Relaxed structures from a DFT study of CO2 adsorbed on Al-terminated NiAl(100)

They can include metastable forms and reference structures, such as a clean host or a free molecule. Learned potentials proposed many of the starting structures, and made any amorphous part.

A slab (Al48CNi36O2), relaxed in rev-vdW-DF2 with the first 48 atoms held:
87
Lattice="10.3862 0 0 -3.9947 9.5872 0 0 0 22.5" pbc="T T F"
Al 1.997 0.4 6
Al 5.992 1.198 6
Al -0.399 1.997 6
Al 3.595 2.796 6
Al 7.59 3.595 6
Al 1.198 4.394 6
Al 5.193 5.193 6
Al -1.198 5.992 6
Al 2.796 6.791 6
Al 6.791 7.59 6
Al 0.399 8.389 6
Al 4.394 9.188 6
Ni 0 0 7.44
Ni 3.995 0.799 7.44
Ni 7.989 1.598 7.44
Ni 1.598 2.397 7.44
Ni 5.593 3.196 7.44
Ni -0.799 3.995 7.44
Ni 3.196 4.794 7.44
Ni 7.19 5.593 7.44
Ni 0.799 6.392 7.44
Ni 4.794 7.19 7.44
Ni -1.598 7.989 7.44
Ni 2.397 8.788 7.44
Al 1.997 0.4 8.881
Al 5.992 1.198 8.881
Al -0.399 1.997 8.881
Al 3.595 2.796 8.881
Al 7.59 3.595 8.881
Al 1.198 4.394 8.881
Al 5.193 5.193 8.881
Al -1.198 5.992 8.881
Al 2.796 6.791 8.881
Al 6.791 7.59 8.881
Al 0.399 8.389 8.881
Al 4.394 9.188 8.881
Ni 0 0 10.321
Ni 3.995 0.799 10.321
Ni 7.989 1.598 10.321
Ni 1.598 2.397 10.321
Ni 5.593 3.196 10.321
Ni -0.799 3.995 10.321
Ni 3.196 4.794 10.321
Ni 7.19 5.593 10.321
Ni 0.799 6.392 10.321
Ni 4.794 7.19 10.321
Ni -1.598 7.989 10.321
Ni 2.397 8.788 10.321
Al 5.973 1.2 11.744
Al 1.974 0.388 11.759
Al -0.392 1.996 11.764
Al 3.609 2.808 11.774
Al 7.579 3.615 11.766
Al 1.194 4.391 11.761
Al 5.197 5.21 11.8
Al -1.207 5.977 11.767
Al 2.818 6.798 11.771
Al 6.788 7.571 11.792
Al 0.42 8.395 11.754
Al 4.395 9.171 11.761
Ni 7.971 1.596 13.134
Ni 3.914 0.785 13.198
Ni 3.166 4.799 13.231
Ni 0.815 6.409 13.185
Ni -1.551 7.96 13.196
Ni 10.34 -0.001 13.262
Ni 1.628 2.394 13.261
Ni 5.646 3.228 13.325
Ni -0.831 3.963 13.251
Ni 2.449 8.799 13.306
Ni 7.198 5.578 13.372
Ni 4.798 7.228 13.354
Al 5.899 1.186 14.502
Al 1.986 0.354 14.611
Al -0.312 2.011 14.615
Al 3.6 2.801 14.611
Al 1.173 4.415 14.596
Al 5.147 5.213 14.644
Al -1.136 5.991 14.602
Al 2.767 6.771 14.62
Al 6.855 7.613 14.623
Al 0.409 8.39 14.597
Al 7.614 3.578 14.698
Al 4.397 9.217 14.695
C 8.662 1.731 16.037
O 8.285 0.512 16.349
O 7.852 2.716 16.349

A slab (Al48CNi36O2), relaxed in rev-vdW-DF2 with the first 48 atoms held:
87
Lattice="10.3862 0 0 -3.9947 9.5872 0 0 0 22.5" pbc="T T F"
Al 1.997 0.4 6
Al 5.992 1.198 6
Al -0.399 1.997 6
Al 3.595 2.796 6
Al 7.59 3.595 6
Al 1.198 4.394 6
Al 5.193 5.193 6
Al -1.198 5.992 6
Al 2.796 6.791 6
Al 6.791 7.59 6
Al 0.399 8.389 6
Al 4.394 9.188 6
Ni 0 0 7.44
Ni 3.995 0.799 7.44
Ni 7.989 1.598 7.44
Ni 1.598 2.397 7.44
Ni 5.593 3.196 7.44
Ni -0.799 3.995 7.44
Ni 3.196 4.794 7.44
Ni 7.19 5.593 7.44
Ni 0.799 6.392 7.44
Ni 4.794 7.19 7.44
Ni -1.598 7.989 7.44
Ni 2.397 8.788 7.44
Al 1.997 0.4 8.881
Al 5.992 1.198 8.881
Al -0.399 1.997 8.881
Al 3.595 2.796 8.881
Al 7.59 3.595 8.881
Al 1.198 4.394 8.881
Al 5.193 5.193 8.881
Al -1.198 5.992 8.881
Al 2.796 6.791 8.881
Al 6.791 7.59 8.881
Al 0.399 8.389 8.881
Al 4.394 9.188 8.881
Ni 0 0 10.321
Ni 3.995 0.799 10.321
Ni 7.989 1.598 10.321
Ni 1.598 2.397 10.321
Ni 5.593 3.196 10.321
Ni -0.799 3.995 10.321
Ni 3.196 4.794 10.321
Ni 7.19 5.593 10.321
Ni 0.799 6.392 10.321
Ni 4.794 7.19 10.321
Ni -1.598 7.989 10.321
Ni 2.397 8.788 10.321
Al 4.375 9.19 11.744
Al 2.005 0.398 11.764
Al 6.007 1.21 11.774
Al -0.411 2.018 11.766
Al 3.591 2.793 11.761
Al 7.594 3.612 11.8
Al 1.19 4.379 11.766
Al 5.215 5.201 11.771
Al -1.202 5.973 11.792
Al 2.817 6.796 11.754
Al 6.791 7.575 11.761
Al 0.376 8.377 11.759
Ni 10.367 0 13.135
Ni 1.567 2.366 13.25
Ni 5.563 3.201 13.232
Ni 3.213 4.811 13.183
Ni 0.845 6.361 13.197
Ni 2.316 8.771 13.199
Ni 4.026 0.795 13.259
Ni 8.044 1.634 13.327
Ni 4.845 7.203 13.304
Ni -1.644 7.989 13.262
Ni -0.789 3.982 13.371
Ni 7.194 5.632 13.353
Al 4.301 9.177 14.502
Al 2.086 0.414 14.615
Al 5.997 1.202 14.611
Al 3.57 2.817 14.595
Al 7.545 3.618 14.643
Al 1.263 4.393 14.602
Al 5.163 5.175 14.62
Al -1.136 6.016 14.625
Al 2.806 6.79 14.598
Al 0.388 8.343 14.611
Al -0.375 1.984 14.698
Al 6.791 7.622 14.695
C 0.672 0.138 16.035
O 6.677 8.509 16.346
O -0.129 1.129 16.35
